DFT results

Crystal, Space group, Case, Method, Remark, Result
LaY4Al2, No. 166, -, DFT (r2SCAN), -, mean density of states in a window of roughly ±0.2 eV centred on EF 0.820 states/eV per atom
ordered YGa1.5Al1.5(0001) surface, No. 166, film 9.3 angstroms in thickness, DFT (PBEsol), doubtful, mean density of states in a window of roughly ±0.2 eV centred on EF 0.629 states/eV per atom
PtPdTeSe3(010) surface, No. 7, film 18.0 angstroms in thickness, MGGAC, -, mean density of states in a window of roughly ±0.2 eV centred on EF 0.368 states/eV per atom
CaIrSn(10-10) surface, No. 189, film 12.4 angstroms in thickness, hybrid DFT (HSE06), doubtful, mean density of states in a window of roughly ±0.2 eV centred on EF 0.321 states/eV per atom
Sc8InS4(101) surface, No. 87, film 6.9 angstroms in thickness, DFT (r2SCAN), -, mean density of states in a window of roughly ±0.2 eV centred on EF 0.779 states/eV per atom
BaAg4Sb2, P42/mnm, "(100) surface, 12.7 Å film", HSEsol, -, mean density of states in a window of roughly ±0.2 eV centred on EF 0.231 states/eV per atom
L10 TaIr(110) surface, -, film 8.1 angstroms in thickness, DFT-LDA, -, mean density of states in a window of roughly ±0.2 eV centred on EF 0.978 states/eV per atom
Y2PdGa, P4/mmm, -, DFT (r2SCAN), -, mean density of states in a window of roughly ±0.2 eV centred on EF 0.541 states/eV per atom; mean magnitude of the group velocity on the Fermi surface 4.472 10⁵ m/s
Ca2PdIn(110) surface, No. 123, film 9.9 angstroms in thickness, DFT (PBEsol), -, mean density of states in a window of roughly ±0.2 eV centred on EF 0.496 states/eV per atom
L12 TiRh3(111) surface, -, film 8.8 angstroms in thickness, DFT (PBEsol), -, mean density of states in a window of roughly ±0.2 eV centred on EF 1.007 states/eV per atom
PdAu3Cu2In3(10-10) surface, No. 189, film 13.2 angstroms in thickness, BLYP, doubtful, mean density of states in a window of roughly ±0.2 eV centred on EF 0.312 states/eV per atom
CoPt2Pd, R-3m, "(11-20) surface, 6.8 Å film", DFT (PBEsol), -, mean density of states in a window of roughly ±0.2 eV centred on EF 1.223 states/eV per atom; spin polarization ratio near the Fermi energy -23.06 %; largest single-site spin moment (m_max) 2.113 μ_B
Ba2TaO4, I4/mmm, "(001) surface, 13.3 Å film", MGGAC, -, mean density of states in a window of roughly ±0.2 eV centred on EF 0.324 states/eV per atom
PtAu4Ag4, I4/mmm, -, r2SCAN+D3(BJ)-ATM, -, mean density of states in a window of roughly ±0.2 eV centred on EF 0.254 states/eV per atom
VSn2Se6, No. 148, -, DFT-LDA, not the ground state; doubtful, mean density of states in a window of roughly ±0.2 eV centred on EF 0.511 states/eV per atom
Ru3Ir, No. 59, -, MS-B86bl, -, mean density of states in a window of roughly ±0.2 eV centred on EF 0.798 states/eV per atom